First-principles data

Task: estimate the SevenNet-l3i5 (machine-learned potential) result for Sc2CoMoO6 (No. 12) (remark: without LO-TO splitting).
Answer: maximum zone-center phonon frequency (no LO-TO splitting) 620 cm^-1